{"compound": "Mg2SiO4", "space_group": "P-3m1", "system": "Bi substituting for Mg (site 2 of 2), 1 in 12", "method": "DFT-PBEsol", "total spin magnetic moment of the cell [μB]": 1, "maximum spin magnetic moment on a single atom [μB]": 0.184}
{"compound": "Sc3Mo4", "space_group": "I4/mmm", "method": "AM05", "N(E) within ~0.2 eV of E_F [states/eV per atom]": 1.003}